DFT results

orthorhombic MgCd2O3 (space group Cmc2_1) | r2SCAN | lattice thermal conductivity along a at 300 K by the Boltzmann equation in r2SCAN: 6.74 W/(m K) | lattice thermal conductivity along b at 300 K by the Boltzmann equation in r2SCAN: 8.32 W/(m K) | lattice thermal conductivity along c at 300 K by the Boltzmann equation in r2SCAN: 11.18 W/(m K) | free path beyond which half of the heat is carried at 300 K by the Boltzmann equation in r2SCAN: 74.0 nm | mean lattice thermal conductivity with one isotope of each element at 300 K by the Boltzmann equation in r2SCAN: 8.99 W/(m K) | share of the heat-carrying phonons' scattering that is by four-phonon collisions at 300 K by the Boltzmann equation in r2SCAN: 10.5 %
rhombohedral Sc2AsTe (space group R-3m), wavelength: 633, thickness: 10 | r2SCAN | redness a*: 0.00 | yellowness b*: -1 | chroma C*: 1 | share of sunlight that a flat surface absorbs: 61 % | transmittance of daylight through a film 10 nm thick: 46 % | width of the hyperbolic range of photon energy: 0.36 eV
defect chalcopyrite CdGa2Se4 (space group I-4) | AMSET without the carriers' screening of phonons (r²SCAN's bands fitted to HSE06's, with spin-orbit coupling) | share of polar phonons in the pure crystal's scattering of holes at 600 K: 95 % | ratio of the best axis's peak power factor with holes at 600 K by AMSET to the worst axis's at that doping: 1.4 | peak power factor with holes at 600 K by AMSET along the best axis: 11.2 μW/(cm K²) | conductivity with 10¹⁹ holes per cm³ at 600 K by AMSET: 14 S/cm | mobility with 10¹⁹ holes per cm³ at 600 K by AMSET: 8 cm²/(V s)
monoclinic Sb2TeSe2 (space group C2/m) | HSE06 | calculated least direct gap: 0.81 eV
smithsonite (ZnCO3) (space group R-3c) | optB86b-vdW | net magnetic moment: 0.00 μB per atom
Li2SrSiO4 (space group P3121) | at 0 K, r²SCAN | largest clamped Pockels coefficient r: 0.06 pm/V | largest clamped n³r over the permittivity along the field: 0.03 pm/V | clamped n³r in the best direction: 0.3 pm/V
BaNi2(AsO4)2 (space group R-3), temperature: 300, mass of: Ba, mass: 39.1 | Boltzmann equation in r²SCAN+U, with Ba's mass set to 39.1 (remark: without scattering by spins) | lattice thermal conductivity along b at 300 K by the Boltzmann equation in r2SCAN+U, with one element's mass changed: 5.77 W/(m K) | lattice thermal conductivity along c at 300 K by the Boltzmann equation in r2SCAN+U, with one element's mass changed: 2.17 W/(m K)
tetragonal Ti8N5 (space group P-4m2) | r²SCAN, from the Fermi surface | mean plasma frequency: 2.83 eV
Na2Ga2GeS6 (space group Fdd2), (011) surface | r2SCAN | surface energy: 0.43 J/m²
hexagonal LiMg6(21-30) slab (space group P6_3/m) | r2SCAN | surface energy: 0.70 J/m²
monoclinic Li2ZnGeO4 (space group Pc) | r²SCANh | calculated band gap: 4.83 eV
orthorhombic AlVMoO7 (space group Pnma) | r²SCAN+U | net magnetic moment: 0.00 μB per atom